formula, symmetry, functional, remark, hole mass (harmonic mean over directions) [m_e]
CaGaSnH, P3m1, GGA-PBE, doubtful: the gap is so narrow that the bands may be inverted, 0.073